Simulation summary

We ran harmonic transition-state theory on r2SCAN+rVV10//rev-vdW-DF2 on the reaction SiIN(C(CH3)(NCH(CH3)2))(CH(CH3)2)* → SiN(C(CH3)(NCH(CH3)2))(CH(CH3)2)* + I* on Ni/Si-terminated NiSi(010) (axes b < a < c) (remark: the same calculation in rev-vdW-DF2 missed its lab check on barriers; the surface itself rearranges) and found that its common logarithm of the rate constant of the back reaction in s⁻¹ per site, at 300 °C and unit coverages is 5.2.

We ran harmonic transition-state theory on RPBE//rev-vdW-DF2 on the decomposition of surface-bound H2O to surface-bound OH and H on Ir(211) with 9.1 coadsorbed O atoms per nm² (1.09 nm² surface supercell) (remark: the layer rearranges into a lower form than its reference; the layer rearranges into a higher form than its reference, and a lower one may exist; the layer has a lower arrangement that the search missed; the search may have missed a lower arrangement of the layer) and found that its common logarithm of the rate constant of the back reaction in s⁻¹ per site, at 300 °C and unit coverages is 7.9.

When the reaction Rh(CH2CHCHCH2)(Cp)* + O* → Rh(Cp)* + CH2CHCHCH2O* on Rh(211) is calculated with harmonic transition-state theory on r2SCAN+rVV10//rev-vdW-DF2 (remark: the same calculation in rev-vdW-DF2 missed its lab check on barriers; an adsorbate's ring lies on the surface, and has nearly left its metal; the path may rise further; a much lower path may exist; only an estimate, as no saddle converged; the slab's lower magnetic state isn't used), the common logarithm of the rate constant of the back reaction in s⁻¹ per site, at 300 °C and unit coverages is -8.8.

When the reaction Si3H8* → SiH3SiH2* + SiH3* on Si-terminated CoSi2(111) precovered with 2.7 Me-amd per nm² (1.49 nm² cell, Me-amd: N,N'-dimethylacetamidinate) is calculated with harmonic transition-state theory on r2SCAN+rVV10//rev-vdW-DF2 (remark: the same calculation in rev-vdW-DF2 missed its lab check on clean surfaces' barriers; the layer rearranges into a higher form than its reference, and a lower one may exist; the layer has a lower arrangement that the search missed; the barrier may be too high, as the path starts above the reactants' lowest state), the common logarithm of the rate constant of the back reaction in s⁻¹ per site, at 300 °C and unit coverages is -7.1.

We ran harmonic transition-state theory on r2SCAN+rVV10//rev-vdW-DF2 on the reaction HCOOH* → HCOO* + H* on Ru(10-15) precovered with 0.6 cymene per nm² (1.69 nm² cell, cymene: p-cymene) (remark: the same calculation in rev-vdW-DF2 missed its lab check on clean surfaces' barriers; the search may have missed a lower arrangement of the layer) and found that its common logarithm of the rate constant of the back reaction in s⁻¹ per site, at 300 °C and unit coverages is -2.6.

When cyclo[CH(SiH2)CHCHCHCH](ads) → cyclo[CH(SiH)CHCHCHCH](ads) + H(ads) on Si/Ti-terminated TiSi2(131) (C54 structure, axes a < b < c) is calculated with harmonic transition-state theory on r2SCAN+rVV10//rev-vdW-DF2 (remark: the same calculation in rev-vdW-DF2 missed its lab check on barriers), the common logarithm of the rate constant of the back reaction in s⁻¹ per site, at 300 °C and unit coverages is 6.4.

We ran harmonic transition-state theory on optB88-vdW//rev-vdW-DF2 on AlI2* → AlI* + I* on the Al-terminated NiAl(100) surface (remark: the same calculation in rev-vdW-DF2 missed its lab check on barriers) and found that its common logarithm of the rate constant of the back reaction in s⁻¹ per site, at 300 °C and unit coverages is 6.6.

We ran harmonic transition-state theory on RPBE//rev-vdW-DF2 on the elementary step Mo(CH3)Cl4* + H* → MoCl4* + CH4* on Mo(111) (remark: the path may rise further; only an estimate, as no saddle converged; further bonds break past the saddle) and found that its common logarithm of the rate constant of the back reaction in s⁻¹ per site, at 300 °C and unit coverages is 9.0.

When the reaction Al(CH3)3F* + RuF4* → Al(CH3)2F* + Ru(CH3)F4* on Al/Ru-terminated RuAl(110) is calculated with harmonic transition-state theory on rev-vdW-DF2 (remark: this method missed its lab check on barriers; the path may not begin at the reactant's pose; further bonds break past the saddle), the common logarithm of the rate constant of the back reaction in s⁻¹ per site, at 300 °C and unit coverages is -0.8.

When the reaction Ni(Cp)* + O* → Ni(cyclo[CCHCHCHCH])* + OH* on Ni(111) is calculated with harmonic transition-state theory on r2SCAN+rVV10//rev-vdW-DF2 (remark: the same calculation in rev-vdW-DF2 missed its lab check on barriers; an adsorbate's ring lies on the surface, and has nearly left its metal), the common logarithm of the rate constant of the back reaction in s⁻¹ per site, at 300 °C and unit coverages is 2.9.

When the reaction Hf(cyclo[C(CH2)CHCHCHCH])(MeCp)* → Hf(MeCp)* + cyclo[C(CH2)CHCHCHCH]* on Si-terminated HfSi(210) (axes b < c < a) is calculated with harmonic transition-state theory on RPBE//rev-vdW-DF2, the common logarithm of the rate constant of the back reaction in s⁻¹ per site, at 300 °C and unit coverages is 7.9.

When Ni(C2H5)Cl* → Ni(C2H4)Cl* + H* on the Al-terminated Ni2Al3(10-11) surface is calculated with harmonic transition-state theory on optB88-vdW//rev-vdW-DF2 (remark: the same calculation in rev-vdW-DF2 missed its lab check on barriers; a bond is so stretched that an adsorbate may be little more than its pieces; the barrier may be too low, as DFT didn't follow the whole path), the common logarithm of the rate constant of the back reaction in s⁻¹ per site, at 300 °C and unit coverages is 7.6.